r2SCAN predicts that Y₅RuAu₄ (P4/mmm, tetragonal) has a density of states at the Fermi level of 0.57 per eV per atom.

r2SCAN predicts that Y3Zn4Al2 (C2/m) has a principal component of the electric field gradient at the aluminum site of 2.38 ×10²¹ V/m², an asymmetry parameter η of the Al EFG tensor of 0.14, an unsigned quadrupole coupling constant (QCC) of Al of 8.43 MHz and a highest-frequency Al NQR line of 2.52 MHz.

r2SCAN predicts that Ca₂Pd₃CuSn₄ (P-4m2, tetragonal) has a formation energy per atom of -0.59 eV per atom.

r2SCAN+rVV10 gives C18H14N2 (Pc) a conduction-band density-of-states effective mass of 4.2 mₑ, a conduction band effective density of states N_c at 300 K of 2.1e+20 per cm³, an energy offset of the second conduction band from the first of 0.17 eV, a hole effective mass of 5.3 mₑ, a hole density-of-states effective mass of 6.7 mₑ and a valence band effective density of states N_v at 300 K of 4.3e+20 per cm³.